{"compound": "an isolated pair of neutral La and Pb atoms", "system": "lowest electronic state found", "method": "scalar-relativistic r2SCAN", "energy of the next electron configuration found above the lowest at 1.8 Å separation [eV]": 0.19, "energy of the next electron configuration found above the lowest at 2 Å separation [eV]": 0.42, "energy of the next electron configuration found above the lowest at 2.2 Å separation [eV]": 0.80, "energy of the next electron configuration found above the lowest at 2.4 Å separation [eV]": 0.46, "energy of the next electron configuration found above the lowest at 2.6 Å separation [eV]": 0.16}